DFT results

reaction C2H6* → 2 CH3* on Si-terminated ZrSi2(021) (axes c < a < b)
functional: harmonic transition-state theory on r2SCAN+rVV10//rev-vdW-DF2
remark: the same calculation in rev-vdW-DF2 missed its lab check on barriers
log10 k_fwd (s⁻¹) at 200 °C: -8.6
log10 k_fwd (s⁻¹) at 300 °C: -4.9
log10 k_fwd (s⁻¹) at 400 °C: -2.3
log10 of the backward rate constant in site⁻¹ s⁻¹ at 300 °C and unit coverages: -16.7
base-10 logarithm of the reactive sticking coefficient at 300 °C: -17.1